Computed values

compound	symmetry	system	theory	remark	ρ(300 K) [μΩ·cm]	experimental value
Nb5Mo3	Cmmm	-	DFT-PBEsol	-	7	-
V2Nb2CN3	Amm2	-	DFT-PBEsol	-	24	-
tetragonal Mg2TiAl	P4/mmm, no. 123	fixed Mg2TiSn cell	DFT-PBEsol	-	19	-
hexagonal ordered MoAs0.4P0.6	P-6m2, no. 187	-	DFT (r2SCAN)	-	14	-
rhombohedral LaPtZn2	R3m, no. 160	-	DFT (r2SCAN)	-	43	-
Mo	-	ε = +1% along [110], all other strain components zero	DFT-PBEsol	-	5	unstrained Mo (bcc, Im-3m): resistivity 5.2 μΩ cm (273 K)
orthorhombic HfNb2Mo3	Amm2, no. 38	fixed TiNb2Mo3 cell	DFT (r2SCAN)	-	13	-
orthorhombic ScAlSi	Cmcm, no. 63	-	DFT (r2SCAN)	-	16	-
tetragonal ZrV2Ga4	I4/mmm, no. 139	-	DFT-PBEsol	doubtful	38	-
tetragonal LaScAuSi2	I-4m2, no. 119	-	DFT (r2SCAN)	-	76	-
orthorhombic NbW2TiC4	Cmm2, no. 35	-	DFT-PBEsol	-	63	-
trigonal ordered Ba0.5Sr0.5PdP	P-3m1, no. 164	-	DFT (r2SCAN)	-	28	-
rhombohedral TaMo6	R-3m, no. 166	-	DFT (r2SCAN)	-	6	-
trigonal Sc2N	P-3m1, no. 164	-	DFT-PBEsol	-	31	-
orthorhombic NbMo2Al	Ama2, no. 40	fixed WMo2Al cell	DFT (r2SCAN)	-	81	-
tetragonal AuAgSn	P4/nmm, no. 129	-	DFT (r2SCAN)	-	11	-
tetragonal Nb5In	P4/mmm, no. 123	-	DFT (r2SCAN)	-	29	-
tetragonal Mo5Nb3	P4/mmm, no. 123	fixed Ta5Nb3 cell	DFT-PBEsol	-	6	-
VRu3	Pm-3m	-	DFT (r2SCAN)	-	17	-
Ti2N	Cmcm	-	DFT (r2SCAN)	-	18	-
rhombohedral VMoC2	R3m, no. 160	-	DFT-PBEsol	-	20	-
trigonal Ni2In2Ge	P-3m1, no. 164	-	DFT (r2SCAN)	-	15	-
orthorhombic CuAl7	Pmmm, no. 47	fixed AgAl7 cell	DFT-PBEsol	-	6	-
tetragonal LaRu2GeSi	I4mm, no. 107	-	DFT-PBEsol	-	16	-